Calculated properties

* fluoborite (Mg3BO3F3): GGA-PBE mass per unit volume 2.91 g/cm3, energy relative to competing phases -21 meV atom⁻¹, cohesion energy 5.43 eV atom⁻¹ [experiment: density = 2.98 g/cm³ (fluoborite, natural mineral)]